Calculated properties

cubic C in Fd$\bar{3}$m, cubic, cleavage along a (111) plane decorated with H interstitials, 18.24 H per nm² or 1 per primitive cell of the plane, neutral cell, cut between atomic planes 1.54 Å apart by HSE06 on r2SCAN geometries (remark: not checked against measurements; the guests by themselves already part the crystal) -> change in relaxed work of separation per H atom (bulk-to-surface segregation energy, negative if embrittling) -3.61 eV, relative change in relaxed cleavage energy compared with the pristine crystal -99.2 %, relaxed W$_{sep}$ (total for the two surfaces) 0.086 J/m²
solution-phase reaction CH$_{3}$C(O)OOH + SiH(SiH$_{3}$)$_{2}$(SiH$_{2}$OH) → CH$_{3}$COOH + SiH(SiH$_{3}$)$_{2}$(OSiH$_{2}$OH) (solvent: water), undissociated molecules at 1 mol/L in pure water, no explicit solvent by ωB97M-V/SMD//B3LYP-D4 (remark: checked against only a few measurements) -> free-energy change ΔG from reactants to products at 25 °C -514.6 kJ/mol, ΔE$_{elec}$ of reaction -522.7 kJ/mol
tetragonal MgBaSi in P4/nmm, tetragonal, r2SCAN structure by r2SCAN with spin–orbit coupling + Boltzmann transport with a constant mean free path (remark: the same calculation in r2SCAN missed its lab check; its Fermi surface is small, so slight doping could change this greatly; the mean Hall coefficient's sign depends on the scattering that is assumed; so anisotropic that a polycrystal's value can lie far from the mean) -> normal Hall coefficient at 295 K (low field along a, negative for n-type conduction) -18.6 ×10⁻¹⁰ m³/C, normal Hall coefficient at 295 K in a weak magnetic field parallel to c (negative for n-type conduction) 39.7 ×10⁻¹⁰ m³/C, direction-averaged initial slope dρ_H/dB of the ordinary Hall resistivity at 295 K (negative if electron-like) 0.825 ×10⁻¹⁰ m³/C
Cl on O's site in amorphous In-Ga-Zn oxide (In:Ga:Zn = 5:1:6), at an O site originally bonded to Ga at 1.84 Å, In at 2.06 Å, In at 2.16 Å by DFT (r2SCAN) (remark: a learned potential made the glass; not checked against measurements; one site in one model) -> reaction energy for filling the oxygen vacancy with ½Cl$_{2}$ (charge state 0 → +1, Fermi level at the CBM, negative if favorable) -1.25 eV, reaction energy for filling the oxygen vacancy with ½Cl$_{2}$ (charge state +2 → +1, Fermi level at the CBM, negative if favorable) -1.47 eV
hexagonal Co in P6$_{3}$/mmc, hexagonal, (0001) cleavage through a layer of substitutional Pd on Co sites, 4.78 Pd per nm² or 1 per 4 primitive cells of the plane, neutral cell, cut between atomic planes 1.98 Å apart by r2SCAN on rescaled PBEsol geometries (remark: the same calculation in PBEsol missed its lab check) -> change in relaxed work of separation per Pd atom (bulk-to-surface segregation energy, negative if embrittling) -0.64 eV, relative change in relaxed cleavage energy compared with the pristine crystal -11.0 %
third transition state in the aqueous cleavage of the Si-N bond of Si(NH2)3-N(CH3)SiH3 (a cluster model of SiCN) by HF with H3O⁺, 3 further explicit waters, etchant at 1 mol/L, its parts already together, associative path; at this point: 2 H transfers by B3LYP-D4/C-PCM -> length of the Si–N bond to the leaving group 1.784 Å, abs(ν$_{imag}$) 1042 cm^-1
gas-phase dissociative ionization e⁻ + GaMe(OtBu) → GaMe + OtBu⁺ (rearranged) + 2 e⁻ by PBE0-D3(BJ)//ωB97X-D3(BJ) (remark: not checked against measurements) -> minimum energy thermochemically required for the reaction at 0 K 8.25 eV
the gas-phase reaction Sb(OtBu)3 → Sb(OtBu)2 + OtBu by CCSD(T)//PBE0-D3(BJ) (remark: not checked against measurements) -> bond strength as the dissociation enthalpy at T = 298 K 330.8 kJ/mol
dissociation of gaseous Co(NO) into Co and NO by ωB97M-V//ωB97X-D3(BJ) (remark: not checked against measurements; the double hybrid and the other functionals disagree; a ground state's spin is unsure; spin-contaminated; lacks the spin-orbit correction) -> bond cleavage energy at 0 K 1.26 eV
bare TiN(100) slab, reaction C5H4N* + H2 → pyridine + H* at a full inhibitor layer of pyridine (bound by pyridine → C5H4N* + ½ H2; 4.5 per nm²), 1.78 nm² cell, gas at 10 Pa by transition-state theory on rev-vdW-DF2//r2SCAN+rVV10 (remark: r2SCAN+rVV10 missed its lab check on layers' densities and losses) -> log10 of net reaction events per site per second at 150 °C, disregarding competing reactions -3.5, log10 of net reaction events per site per second at 250 °C, disregarding competing reactions -2.3, log10 of net reaction events per site per second at 350 °C, disregarding competing reactions -1.6, log10 of net reaction events per site per second at 450 °C, disregarding competing reactions -1.0
the gas-phase dissociative ionization e⁻ + NMe2 → NMe + CH3⁺ + 2 e⁻, parent molecule: dimethylaminyl radical by PBE0-D3(BJ)//ωB97X-D3(BJ) (remark: not checked against measurements) -> minimum energy thermochemically required for the reaction at 0 K 13.04 eV
alpha-Al2O3 in R-3c, Mg on Al's site next to interstitial H, charge +2, spin 1, about C1 symmetry, nucleus: Mg with 6 O at 1.89 to 2.18 Å, part of the defect, 3.32 Å from the atom with the most spin by DD-PBE0 on HSE06 geometries -> ²⁵Mg quadrupolar coupling constant C$_{Q}$ 12.0 MHz, spin density integrated over the atom's Voronoi cell -0.001 electrons
gas-phase electron–AlH$_{2}$ collision process yielding the AlH⁺ fragment ion, a neutral H atom and 2 free electrons by r2SCAN-D4//ωB97X-D3(BJ) (remark: not checked against measurements) -> minimum energy thermochemically required for the reaction at 0 K 10.32 eV
COOH* dissociation to CO$_{2}$* + H* at the (111) surface of platinum by rev-vdW-DF2 (remark: this method missed its lab check) -> transition-state energy relative to the adsorbed reactant 0.76 eV
product complex of the gas-phase protolysis Rh(C2H4)2Cp + HI → Rh(C2H4)2I + CpH, singlet by PBE0-D3(BJ)//ωB97X-D3(BJ) (remark: not checked against measurements) -> enthalpy relative to the separated reactants at 298 K -33.9 kJ/mol
structurally amorphous Co$_{65}$Al$_{35}$, melt-quenched, begun with parallel moments by r2SCAN on PBEsol geometries (remark: one sample is partly crystalline; this functional tends to overestimate metals' moments; a learned potential made the glass) -> mean size of an atom's magnetic moment 0.96 μB, largest size of an atom's magnetic moment 1.88 μB